Crystal; System; Theory; Remark; ΔG°(25 °C) [kJ mol⁻¹]
aqueous conversion of [Zn(C3H4N2)(OH)(H2O)3]⁺ (trigonal bipyramidal, singlet, ligand bound by 1 ring N, protonated at ring N) to [Zn(C3H4N2)(OH)(H2O)4]⁺ (octahedral, singlet, ligand bound by 1 ring N, protonated at ring N); "balanced by liquid water; ligand, in any protonation state: imidazole"; ωB97M-V/SMD//B3LYP-D4 with 12 explicit outer waters and a learned potential's vibrations; "not checked against measurements; unsure by about 10 kJ/mol"; 4.0
aqueous conversion of [LaCl(H2O)7]²⁺ (square antiprismatic, singlet) to [LaCl(H2O)8]²⁺ (tricapped trigonal prismatic, singlet); any H2O consumed or released counted as liquid water; LC-ωPBE-D3(BJ)/SMD//B3LYP-D4 with no outer waters; not checked against measurements; 6.6
the aqueous conversion of [Zr(CO3)(OH)2(H2O)3] (pentagonal bipyramidal, singlet, ligand bound by 2 O) to [Zr(HCO3)(OH)3(H2O)2] (octahedral, singlet, ligand bound by 1 O, protonated at O); "balanced by liquid water; ligand, in any protonation state: carbonate"; PBE0-D3(BJ)/SMD//B3LYP-D4 with no outer waters; not checked against measurements; -0.8
the aqueous conversion of [NbO(H3SiO4)(OH)2(H2O)2] (distorted octahedral, singlet, ligand bound by 1 O, protonated at O ×3) to [NbO(H3SiO4)(OH)2(H2O)] (trigonal bipyramidal, singlet, ligand bound by 1 O, protonated at O ×3); "balanced by liquid water; ligand, in any protonation state: silicate"; PBE0-D3(BJ)/SMD//B3LYP-D4 with no outer waters; not checked against measurements; 1.1
aqueous conversion of [Hg(NH3)(OH)(H2O)2]⁺ (distorted seesaw, singlet) to [Hg(NH3)(OH)]⁺ (linear, singlet); any H2O consumed or released counted as liquid water; LC-ωPBE-D3(BJ)/SMD//B3LYP-D4 with no outer waters; not checked against measurements; -13.0
aqueous conversion of [Zr(C2H4NO2)2(OH)2(H2O)] (capped octahedral, singlet, ligand bound by 2 amine N and 2 carboxyl O) to [Zr(C2H4NO2)(C2H5NO2)(OH)3] (octahedral, singlet, ligand bound by 1 amine N and 2 carboxyl O, protonated at amine N); "balanced by liquid water; ligand, in any protonation state: glycinate"; r2SCAN-D4/SMD//B3LYP-D4 with no outer waters; not checked against measurements; -1.8
aqueous conversion of [La(HO2)(OH)(H2O)6]⁺ (distorted capped square antiprismatic, singlet, ligand bound by 1 O and 1 OH, protonated at coordinated O) to [La(HO2)(OH)(H2O)5]⁺ (square antiprismatic, singlet, ligand bound by 1 O and 1 OH, protonated at coordinated O); "balanced by liquid water; ligand, in any protonation state: peroxide"; LC-ωPBE-D3(BJ)/SMD//B3LYP-D4 with no outer waters; not checked against measurements; -8.9
aqueous conversion of [Hf(H3SiO4)(OH)(H2O)5]²⁺ (distorted pentagonal bipyramidal, singlet, ligand bound by 1 O, protonated at O ×3) to [Hf(H3SiO4)(OH)(H2O)6]²⁺ (dodecahedral, singlet, ligand bound by 1 O, protonated at O ×3); "balanced by liquid water; ligand, in any protonation state: silicate"; r2SCAN-D4/SMD//B3LYP-D4 with no outer waters; not checked against measurements; 8.1
aqueous conversion of [Cu(C4H2O4)(H2O)3] (square pyramidal, doublet, ligand bound by 2 carboxyl O) to [Cu(C4H2O4)(H2O)5] (octahedral, doublet, ligand bound by 1 carboxyl O); "balanced by liquid water; ligand, in any protonation state: maleate"; ωB97M-V/SMD//B3LYP-D4 with no outer waters; not checked against measurements; 17.6
aqueous conversion of [Ti(C3H4O3)(OH)2(H2O)2] (distorted octahedral, singlet, ligand bound by 1 alcohol O and 1 carboxyl O) to [Ti(C3H5O3)(OH)3] (trigonal bipyramidal, singlet, ligand bound by 1 alcohol OH and 1 carboxyl O, protonated at coordinated alcohol O); "balanced by liquid water; ligand, in any protonation state: L-lactate"; r2SCAN-D4/SMD//B3LYP-D4 with no outer waters; not checked against measurements; 14.6
aqueous conversion of [Ni(C4H3O6)(H2O)3]⁻ (octahedral, triplet, ligand bound by 1 alcohol O and 2 carboxyl O, protonated at alcohol O) to [Ni(C4H4O6)(OH)(H2O)2]⁻ (octahedral, triplet, ligand bound by 1 alcohol OH and 2 carboxyl O, protonated at alcohol O and coordinated alcohol O); "balanced by liquid water; ligand, in any protonation state: L-tartrate"; ωB97M-V/SMD//B3LYP-D4 with no outer waters; not checked against measurements; 7.6
aqueous conversion of [Fe(C2H3O3)(H2O)4]²⁺ (octahedral, sextet, ligand bound by 1 alcohol O and 1 carboxyl O, protonated at carboxyl O) to [Fe(C2H3O3)(H2O)5]²⁺ (octahedral, sextet, ligand bound by 1 alcohol O, protonated at carboxyl O); "balanced by liquid water; ligand, in any protonation state: glycolate"; LC-ωPBE-D3(BJ)/SMD//B3LYP-D4 with no outer waters; not checked against measurements; 13.9